Simulation summary

| Crystal | Space group | System | Theory | Remark | Longest O–neighbour distance in the first coordination sphere [Å] |
|---|---|---|---|---|---|
| cristobalite-type BPO4 | I-4 | +1.5% biaxial strain in the (001) plane | r²SCAN | doubtful | 1.528 |